Na monomer on Pd(111) by r2SCAN+rVV10 (remark: this method missed its lab check on barriers; the slab's magnetism may be an artefact) => hopping barrier along the easiest diffusion direction 0.020 eV
freestanding HfO2 membrane with (010) faces and 2 cation layers, derived from the polar oIII polymorph (Pca2_1), c as the polar axis, 2 O removed from each side per 26 Å² cell, 2 F added for every O removed by one-shot HSE06 on r2SCAN+rVV10 orbitals and geometries (remark: not checked against measurements; it may have no barrier to the lower form; only metastable; the k-mesh can miss a band edge) => electron affinity from the bulk CBM, averaged over both surfaces 4.51 eV
GaN, Be–Sc defect pair (Be_Ga–Sc_Ga), spin state with total moment 1 μB for defect charge 0 and 0 μB for defect charge -1 by HSE06 (remark: such barriers missed their lab check, and real ones can be far lower) => classical activation energy for electron capture at charge 0, from the CC diagram 1.34 eV
the reaction AlH3(N(CH3)3)* → AlH2(N(CH3)3)* + H* on Al-terminated Al3Ti(110) precovered with 10.0 Cl per nm², 1.4 nm² cell by harmonic transition-state theory on r2SCAN+rVV10//rev-vdW-DF2 (remark: the same calculation in rev-vdW-DF2 missed its lab check on clean surfaces' barriers; the layer has a lower arrangement that the search missed; the surface itself rearranges; the layer rearranges into a higher form than its reference, and a lower one may exist; may include a further rebuilding of the surface; any barrier to entering the layer is left out; no saddle, and the path may rise further; may be too fast, as any rise to the separated fragments isn't counted) => log10 of the reactive sticking coefficient at 300 °C, neglecting site blocking by the layer -1.0
*CH3NH → *CH3N + *H on NiAl(100) (Al-terminated) by harmonic transition-state theory on rev-vdW-DF2 (remark: this method missed its lab check on barriers) => log10 of the forward rate constant in s⁻¹ at 200 °C 3.1, log10 of the forward rate constant in s⁻¹ at 300 °C 4.9, log10 of the forward rate constant in s⁻¹ at 400 °C 6.2, log10 of the reverse rate coefficient in s⁻¹ per surface site at 300 °C, for unit coverages of the reacting species 5.6
the reaction Ir(CH2CHCH2)(CO)3* → Ir(CH2CHCH)(CO)3* + H* on Ir(211) precovered with 7.7 CO per nm², 1.82 nm² cell by optB88-vdW//rev-vdW-DF2 (remark: the same calculation in rev-vdW-DF2 missed its lab check on clean surfaces' barriers; an adsorbed state may be short-lived; it may split as it lands; only an estimate, as no saddle converged) => energy barrier for the surface reaction from the adsorbed initial state 1.06 eV
clean Si(001)-2×1, band of the Si-H stretch of SiH bonded to three Si (one mode per cell) at the reacting site after the step GeH3CH3(g) → GeH2CH3* + H* (at the two atoms of one dimer (bare Si and bare Si)), 2.4 nm² cell by GGA-PBEsol (remark: not checked against measurements; the product may have lower forms; rough, from few k-points) => integrated IR absorption intensity per cell, summed over both in-plane polarisations 14 km/mol
gallium zinc oxide (amorphous, 1 Ga per 5 Zn), Zn atom (with a share of the trapped electrons; neighbours O at 1.89, 1.97 and 2.18 Å; nearest metal Zn at 2.40 Å; 2.2 Å from the defect) at an O vacancy holding one H (charge -1; as H on metal; the missing O was bonded to 1 Ga and 3 Zn; nearest metals Zn at 1.6 Å, Zn at 2.2 Å, Zn at 2.2 Å, Ga at 2.3 Å and Zn at 3.3 Å) by HSE06 ΔSCF on r2SCAN geometries (remark: not checked against measurements; a learned potential made the glass; it may ionize in a larger cell; metals trap two of the electrons, and in HSE06 such forms are almost never as stable as charge +1; without the cell's charged background, about 0.2 eV higher per unit of positive charge) => Zn 2p XPS binding energy shift vs. the mean over Zn atoms in the defect-free film -0.37 eV
hydroxylated wz-ZnO(10-10) surface bearing 3.0 terminal and 3.0 bridging OH plus 3.0 H2O per nm², reaction O-H* + SiH2(NEt2)2 → O-SiH2(NEt2)* + HNEt2 (first ligand exchange), periodic surface cell, 1.34 nm² by RPBE//r2SCAN+rVV10 (remark: r2SCAN+rVV10 missed its lab check on barriers; a higher saddle may lie on the way; a lower path may exist; the path ends above the lowest product, and the step's own rise may be far lower) => maximum uphill energy along the full pathway through desorption, from any state to any later one 1.18 eV
gaseous CoCp(CO)(SMe2), name: carbonyl(cyclopentadienyl)(dimethyl sulfide)cobalt by ωB97M-V//ωB97X-D3(BJ) (remark: a ground state's spin is unsure) => cobalt 3d content of the orbital vacated by vertical electron removal 69 %, carbon 2p content of the orbital vacated by vertical electron removal 21 %, rms radius of the hole orbital for vertical ionization 1.4 angstrom
(0001)-oriented wurtzite Al0.67Sc0.33N between shorted (110)-oriented molybdenum electrodes, 8 cation planes thick, ordered alloy with zigzag chains of the rarer cation, bcc Mo strained to fit the film, single domain, with Ga in place of all the outermost cations at its top interface, polarized toward the top interface, at the interface that the polarization points toward by r2SCAN+rVV10 (remark: not checked against measurements) => areal number density of film N to electrode Mo contacts 1.2 per nm², length of the shortest contact between nitrogen in the film and molybdenum in the electrode 2.44 angstrom, avg. contact length, film N to electrode Mo 2.44 angstrom, areal number density of film Ga to electrode Mo contacts 24.1 per nm², length of the shortest contact between gallium in the film and molybdenum in the electrode 2.64 angstrom, avg. contact length, film Ga to electrode Mo 2.86 angstrom
Ru(0001) + 1/4 ML O (hcp hollows, 2×2), band of the antisymmetric W-F stretch of F bonded to Ru and W (one mode per cell) at the reacting site after the step WF6 → WF5* + F*, supercell cross-section 1.0 nm² by rev-vdW-DF2 (remark: not checked against measurements; the product may have lower forms) => integrated IR absorption intensity per cell, polarised along the surface normal 1.2 km/mol
Nb (space group #229), free-standing wire, 2.05 nm across and running along [100],, 60-atom repeat unit by r²SCAN => bond deficit of the ideal cut normalised to the bulk bond count (r_cut = 3.45 Å) 14 %, fraction of undercoordinated atoms in the ideal bulk-cut structure 47 %
gas-phase ion-pair formation e⁻ + Pt(CO)3(CNMe) → Pt(CO)2(CNMe)⁻ + CO⁺ + e⁻, CNMe: methyl isocyanide by r2SCAN-D4//ωB97X-D3(BJ) (remark: not checked against measurements) => 0 K thermochemical threshold energy 13.53 eV
amorphous SiOₓ with x = 1.75 (modelled as Si40O70), one triplet O2 molecule, at one cell's lowest site, centred 3.24 Å from the nearest atom of the undisturbed glass, closest contact O to O 3.17 Å by r2SCAN on r2SCAN+rVV10 geometries (remark: not checked against measurements; the glass is a bond-switching model; the search can miss sites where the gas takes an electron or reacts) => solution energy (relative to the free gas, negative if bound) -0.12 eV
the reaction Co(iPr-dad)2* → Co(CH3CH(CH3)NCHCNCH(CH3)CH3)(iPr-dad)* + H* on Si-terminated CoSi2(111) precovered with 2.0 N(CH3)2 per nm², 1.49 nm² cell, iPr-dad: 1,4-diisopropyl-1,4-diazabutadiene by RPBE//rev-vdW-DF2 (remark: the barrier may be too high, as the path starts above the reactants' lowest state; any barrier to entering the layer is left out) => transition-state level on the energy profile, with the gas-phase reactant as zero 2.49 eV
amorphous In-Ga-Zn-O (In:Ga:Zn = 2:1:3), O atom (neighbours Zn at 1.99 Å (which has 4 O), In at 2.12 Å (4 O), In at 2.19 Å (6 O), In at 2.29 Å (5 O); 2.43 Å from the defect) at an O vacancy holding one H (charge +1; as H on metal; the missing O was bonded to 4 In; nearest metals In at 2.1 Å, In at 2.2 Å, In at 2.4 Å, In at 2.7 Å and Zn at 3.0 Å) by r²SCAN (remark: such values missed their lab check; a learned potential made the glass; the sign means little, as η is near 1) => nuclear quadrupole coupling constant C_Q of ¹⁷O -2.04 MHz, η_Q 0.98
α-Al2O3, Mg–Cu defect pair (Mg_Al–Cu_i), charge +1, spin 1/2, about C1 symmetry, nucleus: Mg with 6 O at 1.91 to 2.08 Å and 1 Cu at 2.20 Å, part of the defect, 2.2 Å from the atom with the most spin by HSE06 => ²⁵Mg NQCC 0.33 MHz, net unpaired spin inside the atomic Voronoi polyhedron -0.003 electrons, spin-up minus spin-down s occupation in the atom's PAW sphere -0.001 electrons, p-orbital spin population in the atom's PAW sphere -0.001 electrons
reaction Rh(acac)(cod)* → Rh(acac)* + cod* on Rh(111) precovered with 5.7 NH per nm², 1.57 nm² cell, acac: acetylacetonate, cod: 1,5-cyclooctadiene by harmonic transition-state theory on rev-vdW-DF2 (remark: this method missed its lab check on clean surfaces' barriers; any barrier to entering the layer is left out; only an estimate, as no saddle converged; may be too fast, as any rise to the separated fragments isn't counted) => log10 of the reactive sticking coefficient at 300 °C, neglecting site blocking by the layer -10.4
the second intermediate in the aqueous cleavage of the Si-N bond of Si(NH2)2(OH)-N(SiH3)2 (a cluster model of silicon nitride) by H2F3⁻, 3 further explicit waters, etchant at 1 mol/L, associative path; at this point: adduct by B3LYP-D4/C-PCM => r(Si–N_leaving) 1.743 angstrom, length of the new Si-F bond 1.649 angstrom, entering group–reaction centre–leaving group bond angle 113 degrees
reaction Hf(N(CH3)2)3Cp(g) + (CH3)3CNH2(g) → HfN(s) + CpH(g) + CH3C(CH2)CH3(g) + 5/2 HN(CH3)2(g) + 1/2 CH3NCH2(g) by optB88-vdW//rev-vdW-DF2 (remark: this method missed its lab check, putting depositions too far uphill) => electronic energy change of the reaction, ΔE 1.14 eV, reaction free energy ΔG(T = 200 °C, p_i = 1 bar for each gas) -1.27 eV, reaction free energy ΔG(T = 300 °C, p_i = 1 bar for each gas) -1.73 eV, reaction free energy ΔG(T = 400 °C, p_i = 1 bar for each gas) -2.18 eV
AlN, Ge–Li defect pair (Ge_Al–Li_Al), charge +1, spin 1, about C1 symmetry, nucleus: Ge with 4 N at 1.82 to 1.89 Å, part of the defect, 5.01 Å from the atom with the most spin by DD-PBE0 on HSE06 geometries (remark: the ground state is unsure; the isotropic part lacks core polarization) => isotropic ⁷³Ge hyperfine constant 0.35 MHz, anisotropic ⁷³Ge hyperfine coupling constant b (A∥ = a + 2b) -0.04 MHz
isolated copper adatom on the (111) surface of gold subjected to 1.5% tensile biaxial strain by r2SCAN+rVV10 => energy change on exchange with a top-layer atom -0.201 eV
MoCp(CO)2(NO) adsorbed on Mo(321) precovered with 10.8 O per nm², cell cross-section 1.67 nm^2 by r2SCAN+rVV10//rev-vdW-DF2 (remark: the same calculation in rev-vdW-DF2 missed its lab check on clean surfaces; it may split as it lands) => change in adsorption energy relative to the clean surface (positive = weaker binding) 3.44 eV